Co$_4$CrGe$_4$Mn$_3$ (#12) by DFT (r2SCAN) => average distance d$_{avg}$ from Mn to the 14 nearest atoms 2.694 angstrom, average distance d$_{avg}$ from Cr to the 14 nearest atoms 2.697 angstrom